DFT results

[vdW-DF-cx] ordered Cd0.5Zn0.5O (I-42d), Al-for-Zn substitution (Al_Zn), 1 out of 8 (remark: doubtful: it includes the strain energy of another functional's geometry): substitution energy = -3.66 eV
[r²SCAN] MnCo5Ge3 (manganese cobalt germanide) (P63/mcm), Ni-for-Co substitution (Ni_Co) (11-fold site), 1 out of 20 (remark: not the ground state; doubtful: the cells may differ in a second way, such as a distortion that only some of them made, so their differences needn't come from the stated change): substitution energy = -0.69 eV
[r²SCAN] Al3In2P3As2 (Imm2), Zn-for-Al substitution (Zn_Al) (site 2 of 3), 1 out of 15: substitution energy = 1.52 eV
[GGA-PBEsol] Cd7MgS4Se4 (P1), Zn-for-Cd substitution (Zn_Cd) (site 2 of 7), 1 out of 14: substitution energy = -0.17 eV
[r²SCAN] V-Rh-Ga compound V2RhGa (I4/mmm), Zn-for-Ga substitution (Zn_Ga), 1 out of 8: substitution energy = 0.77 eV
[r²SCAN+D3(BJ)] Sb2AsS2 (C2/m), Si substituting for As, 1 in 6: substitution energy = 1.03 eV
[GGA-PBEsol] AlB2-type ScB2, C-for-B substitution (C_B), 1 out of 16: substitution energy = 0.41 eV
[GGA-PBEsol] LuCuPbSe3 (lutetium copper lead selenide) (Cmcm), Hf-for-Lu substitution (Hf_Lu), 1 out of 6: substitution energy = 1.55 eV
[GGA-PBEsol] La-Ag-Al compound LaAg3Al (I4mm), In-for-Al substitution (In_Al), 1 out of 5: substitution energy = 0.25 eV
[HSE] Ba-Sr-Pt compound BaSrPt (F-43m), Au-for-Pt substitution (Au_Pt), 1 out of 8 (remark: doubtful: it includes the strain energy of another functional's geometry): substitution energy = 0.49 eV
[r²SCAN-L] Ta2NbWSe8 (tantalum niobium tungsten selenide) (Pmm2), N-for-Se substitution (N_Se) (next to 1 Ta and 2 W), 1 out of 16 (remark: doubtful: it includes the strain energy of another functional's geometry): substitution energy = 0.89 eV
[GAM] ThSiSe (I4/mmm), In-for-Si substitution (In_Si), 1 out of 10 (remark: doubtful: it includes the strain energy of another functional's geometry): substitution energy = 0.79 eV